Calculated properties

ScBe2C2 [P-3m1, No. 164] by phonons alone in r²SCAN, at 300 K -> mean free path of electrons at 300 K in r2SCAN 9.7 nm
CaAl2Si2-type BaCd2As2, temperature: 300, bands: hse06, doping: 19 by Boltzmann transport at a constant relaxation time (r²SCAN's bands fitted to HSE06's, with spin-orbit coupling) -> Seebeck coefficient with 10¹⁹ holes per cm³ at 300 K from the bands alone 205 μV/K, conductivity mass with 10¹⁹ holes per cm³ at 300 K 0.39 mₑ, complexity factor with 10¹⁹ holes per cm³ at 300 K 1.3, peak power factor with holes at 300 K for 10 fs 4.9 μW/(cm K²), peak power factor with holes at 300 K for 10 fs along the best axis 5.0 μW/(cm K²), ratio of the best axis's peak power factor with holes at 300 K to the worst axis's at that doping 1.1
alpha-Fe2O3 [R-3c, No. 167] by r²SCAN+U -> density 5.23 g/cm³, energy above competing phases -108 meV/atom; vs experimental value: density 5.26 g/cm³ (α (hematite))
(100)-oriented Zn3Be2S5 surface [P21, No. 4] by r²SCAN -> surface energy 0.53 J/m2
Tl2CuAsO4 [P21/c, No. 14], temperature: 300 by Boltzmann equation in PET-MAD, on a structure that the potential relaxed and DFT didn't -> mean width of the phonons, as a share of their frequency, at 300 K by the Boltzmann equation in a learned potential 10.46 %
(213)-oriented ordered Cd0.5Zn0.5SnAs2 surface [I-4, No. 82] by r²SCAN+rVV10 (remark: may be polar) -> surface energy 0.85 J/m2
SrCu2SiTe4 [I-42m] by HSE06+D3 -> volume 26.8 Å³/atom
Cs2CdGeSe4 [Pca21, No. 29], temperature: 300 by Boltzmann equation in r²SCAN+rVV10 -> mean width of the phonons, as a share of their frequency, in r2SCAN with dispersion forces at 300 K 5.3 %, share of the lattice thermal conductivity that is tunnelling between modes in r2SCAN with dispersion forces at 300 K 58 %
Ca3AgSn3 [C2/m] by r²SCAN -> shear modulus 30 GPa, Young's modulus 73 GPa
NaVW2S6 [P63/mcm, No. 193], temperature: 300 by Boltzmann equation in r²SCAN+rVV10 -> mean lattice thermal conductivity in r2SCAN with dispersion forces at 300 K 10.1 W/(m K), lattice thermal conductivity in its worst direction at 300 K by the Boltzmann equation in r2SCAN 0.80 W/(m K), ratio of the best direction's lattice thermal conductivity to the worst's at 300 K by the Boltzmann equation in r2SCAN 18.59, mean width of the phonons, as a share of their frequency, at 300 K by the Boltzmann equation in r2SCAN 0.72 %, share of the lattice thermal conductivity that is tunnelling between modes at 300 K by the Boltzmann equation in r2SCAN 0.77 %
Ca4TlPb3 [P4/mmm] by r²SCAN -> density 6.88 g/cm³, energy above competing phases 13 meV/atom, cohesive energy 2.97 eV/atom, states at Fermi level 0.44 per eV per atom
Ba2SrY2Cu2PtO10 [C2/m, No. 12] by r²SCAN+U -> net magnetic moment 0.00 μB/atom